Crystal; Symmetry; System; Theory; Remark; Result
substrate-free alpha-Ga2O3 film (R-3c corundum) with (0001) orientation and 6 layers of cations; -; indexed on a 5.0 × 5.0 × 13.4 Å cell, with 1 HF taken up on each face per 22 Å² cell; r²SCAN+rVV10; not checked against measurements; "bond length averaged over cation layer 1 as counted from each of the two surfaces 1.901 Å; bond length averaged over cation layer 2 as counted from each of the two surfaces 1.982 Å; bond length averaged over cation layer 3 as counted from each of the two surfaces 1.983 Å"
amorphous oxide with a metal composition of In:Ga:Zn = 4:2:3; -; "O atom (bonded to 2 In and 2 Zn; 2.87 Å from the defect) at an O vacancy holding one H (charge -1; as H on metal; the missing O was bonded to 3 In and 1 Zn; nearest metals In at 1.9 Å, In at 2.2 Å, In at 2.2 Å, In at 2.4 Å and Zn at 2.9 Å)"; r2SCAN; "such values missed their lab check; a learned potential made the glass; it may ionize in a larger cell; metals trap two of the electrons, and in HSE06 such forms are almost never as stable as charge +1; the sign means little, as η is near 1"; "C_Q(¹⁷O) -2.42 MHz; quadrupolar asymmetry parameter η_Q 0.91"
reduced-density amorphous InGaZnO4 (ρ = 4.75 g cm⁻³); -; "O atom (bonded to 2 In and 1 Zn; to 2 In, 1 Ga and 1 Zn without the defect; 3.28 Å from the defect) at interstitial H (charge +1; as a hydroxyl; nearest metals In at 2.6 Å, In at 2.6 Å, Zn at 2.8 Å, In at 2.8 Å and Zn at 3.0 Å)"; LAK on r²SCAN geometries; "such values missed their lab check; a learned potential made the glass"; C_Q(¹⁷O) 3.97 MHz
GaN(10-10) with 1 ML of NH2 on Ga and 1 ML of H on N (1 ML = one per top-layer atom of that element); -; "C atom (in C3H9Si; bonded to 3 H and Si; one of 3 alike) of the adsorbed product of the step N-H* + SiMe3(NMe2) → N-SiMe3* + HNMe2, coverage 1.01 per nm²"; r²SCAN on r²SCAN+rVV10 geometries; the product may have lower forms; "Bader effective charge of carbon in the ground state -0.69 e; Bader charge on core-ionised C, counting the hole's positive charge -1.38 e; Bader electrons gained by the adsorbate upon core-hole creation (overestimates the charge transfer) 0.12"
amorphous oxide with a metal composition of In:Ga:Zn = 2:1:1; -; In atom (bonded to 5 O at 2.07 to 2.24 Å), defect-free, quenched sample 6; r2SCAN; "such values missed their lab check, which had only other elements; a learned potential made the glass"; "¹¹⁵In C_Q 169 MHz; quadrupolar asymmetry parameter η_Q 0.45"
amorphous In-Ga oxide (In:Ga = 1:1); -; "O atom (bonded to 4 In; 3.99 Å from the defect) at interstitial H (charge -1; as H on metal; nearest metals In at 1.9 Å, In at 2.3 Å, In at 2.7 Å, In at 3.2 Å and Ga at 3.4 Å)"; r2SCAN; "not checked against measurements; a learned potential made the glass; usually not the lowest form at this charge; without the cell's charged background, about 0.2 eV higher per unit of positive charge; with the core hole its sign may differ"; "initial-state O 1s core-level shift (CLS) from the mean O binding energy in the defect-free film 0.12 eV; initial-state O 1s core-level shift (CLS) from the same atom's binding energy in the pristine structure -0.05 eV"
isolated system of one neutral palladium atom and one neutral tungsten atom; -; lowest electronic state found, relative to the separate atoms; scalar-relativistic r²SCAN; not checked against measurements; "pair potential V(r) at r = 0.4 Å 7666.3 eV; pair potential V(r) at r = 0.45 Å 5303.5 eV; pair potential V(r) at r = 0.5 Å 3740.8 eV; pair potential V(r) at r = 0.6 Å 2009.3 eV; pair potential V(r) at r = 0.7 Å 1146.4 eV; pair potential V(r) at r = 0.8 Å 666.3 eV"
m-HfO2(001) on a-SiO2; -; mean line of the regular Si atoms inside the amorphous SiO2 in a stack; PBEsol on HSE06 geometries; "one small model of the interface; the frozen core made Si's shifts 12% too large in test molecules"; standard deviation of the initial-state Si 2p core-level shift across atoms 0.18 eV
β-Si3N4(0001) with 6.0 NH2 and 6.0 NH per nm²; -; "Al atom (in AlCl2H5HfN3; bonded to 2 N and 2 Cl) of the adsorbed product of the step Hf-N-H* + AlCl3 → Hf-N-AlCl2* + HCl (earlier: HfCl4 binds at N-H and loses Cl as HCl, then NH3 replaces the grafted group's Cl with NH2, releasing HCl (three times)), coverage 0.67 per nm²"; r²SCAN ΔSCF on r²SCAN+rVV10 geometries; "its lab check passed, but had no case like this; its calibration, in a metal, may not carry over; the product may have lower forms"; Al 2p3/2 BE (vs. E_vac of the adsorbate-free surface, one-point calibration to experiment) 77.47 eV
amorphous Al2O3 with 7.2 OH/nm²; -; "reaction [C4H10O3Si]H* + MoO2Cl2 → [C4H10O3Si]MoO2Cl* + HCl at a full inhibitor layer of butyltrihydroxysilane (bound by Si(nBu)(OH)3 + OH* → SiC4H11O3* + H2O; 3.6 per nm²), less one molecule per cell,, 1.11 nm² cell, gas at 10 Pa"; transition-state theory on r²SCAN+rVV10; "not checked against measurements; an unconfirmed saddle; one patch of a glass that a learned potential made; the reference layer relaxed to a lower form; the slab has a lower form; with estimated vibrations"; "lg(A/s⁻¹) for the forward reaction of the adsorbed reactant, T = 400 °C 13.2; log10[k(400 °C)/s⁻¹] for the adsorbed precursor state reacting 6.1"
3C-SiC; -; N_i center; HSE06; "a lower state may be missing; this method missed its lab check"; "transition level ε(2+/+) measured from the VBM 0.42 eV; transition level ε(2+/+) measured down from the CBM 1.81 eV; transition level ε(+/0) measured from the VBM 1.12 eV; transition level ε(+/0) measured down from the CBM 1.10 eV"
initially adsorbate-free monoclinic HfO2(-111) after uptake of 3.1 HF per nm²; -; removal of one surface atom as H2O(g), 1.31 nm² cell; rev-vdW-DF2//r²SCAN+rVV10; "not checked against measurements; a rebuilt layer, which a real surface needn't reach; an upper bound"; E_removal (easiest site found, any ligands from the surface) 1.38 eV
P42/nmc-phase ZrO2 (tetragonal); -; clamped to the polar phase's (011) plane at -2% biaxial strain, in its own lowest orientation; r²SCAN+rVV10; -; "mean Z* of Zr 5.47 e; mean Z* of O -2.74 e"
product complex of the gas-phase ligand exchange AlCl3 + Al(N(CH3)2)3 → Al(N(CH3)2)Cl2 + Al(N(CH3)2)2Cl; -; singlet; ωB97M-V//ωB97X-D3(BJ); not checked against measurements; ΔH_298 with respect to the isolated reactants -297.3 kJ/mol
MgRh6As4; P-6m2; r2SCAN structure; HSE06; -; "ρλ along the a axis at constant λ 25.1 ×10⁻¹⁶ Ω m²; ρ₀λ product along c (constant mean free path approximation) 23.0 ×10⁻¹⁶ Ω m²; product of bulk resistivity and electron mean free path ρ_0λ (constant λ, conductivity averaged over directions) 24.4 ×10⁻¹⁶ Ω m²"
clean Ir(111); -; "F atom (bonded to C; one of 6 alike) of intact adsorbed hexafluorobutadiene, coverage 0.98 per nm²"; PBEsol ΔSCF on r²SCAN+rVV10 geometries; its lab check passed, but had no case like this; F 1s binding energy (referenced to the Fermi level, calibrated to one measured line) 685.29 eV
the reaction MoO(OH)* → MoO2* + H* on Mo/N-terminated β-Mo2N(001); -; -; harmonic transition-state theory on optB88-vdW//rev-vdW-DF2; the same calculation in rev-vdW-DF2 missed its lab check on barriers; "log10 k_fwd (s⁻¹) at 200 °C 3.1; log10 k_fwd (s⁻¹) at 300 °C 4.8; log10 k_fwd (s⁻¹) at 400 °C 5.9; log10 of the reverse rate constant in s⁻¹ at 300 °C, per site at unit coverages -0.5"
dissociative ionization of gaseous RhOBr into RhO + Br⁺ + 2 e⁻ by electron impact; -; -; B2GP-PLYP-D3(BJ)//ωB97X-D3(BJ); not checked against measurements; thermochemical reaction threshold ΔE(0 K) 14.51 eV
dissociative electron attachment to gas-phase PO2(OH) forming OH⁻ and PO2; -; -; r²SCAN-D4//ωB97X-D3(BJ); not checked against measurements; thermochemical reaction threshold ΔE(0 K) 2.72 eV
gas-phase dissociation In(dmae) → In + dmae; -; dmae: 2-dimethylaminoethoxo; CCSD(T)//ωB97X-D3(BJ); not checked against measurements; bond dissociation energy at 0 K 3.95 eV
gaseous GeOCl2⁺; -; doublet, cation of: dichlorooxogermanium; ωB97X-D3(BJ); -; "Ge–O distance 1.739 Å; centre-to-ligand Ge–Cl distance 2.031 Å; angle subtended at Ge by two Cl atoms 126 °; Cl–Ge–O interatomic angle 117 °"
near-interface V_N in a SiO2/Si3N4 stack; -; 0.7 Å into the amorphous Si3N4 from interface 1, at a site bonded to 3 Si; TASK; "one site in one model; the defect moves or rebonds away from this site; the same calculation in HSE06 missed its lab check"; defect level (+1/-1) above E_V of a-Si3N4 2.58 eV
amorphous In-Zn oxide (In:Zn = 1:3); -; "Zn atom (neighbours O at 1.90, 1.94, 1.95 and 2.03 Å; nearest metal Zn at 2.92 Å; 4.0 Å from the defect) at an O vacancy holding two H (charge +1; as two H on metals; the missing O was bonded to 1 In and 3 Zn; nearest metals In at 1.9 Å, Zn at 2.1 Å, Zn at 2.2 Å, Zn at 2.4 Å and In at 3.3 Å)"; LAK on r²SCAN geometries; "a learned potential made the glass; the structure isn't a minimum in HSE06; the isotropic part lacks core polarization; this form is never the stable one in HSE06"; "a_iso(⁶⁷Zn) -11.8 MHz; principal ⁶⁷Zn hyperfine coupling constant of smallest magnitude -7.5 MHz; intermediate-magnitude principal value of the ⁶⁷Zn hyperfine tensor -12.8 MHz; largest-magnitude principal value of the ⁶⁷Zn hyperfine tensor -15.1 MHz"
Ta(NH2)(HI)I2 adsorbed on N-terminated ε-TaN(10-11); -; -; r²SCAN+rVV10//rev-vdW-DF2; "the same calculation in rev-vdW-DF2 missed its lab check; some starts fell apart, so it may be short-lived"; formation energy relative to Ta(s), HI(g), NH3(g) and H2(g) -6.36 eV